tungstenite (tungsten disulfide) in P63/mmc, Cl_i center, Δμi = 0 for all elements, relative to the elemental phases
functional: rev-vdW-DF2 with HSE06 band edges
remark: a lower state may be missing; not converged with the cell's size; not checked against measurements
defect formation energy with EF halfway between the VBM and CBM: 2.28 eV
defect charge state q (EF at midgap): -1 e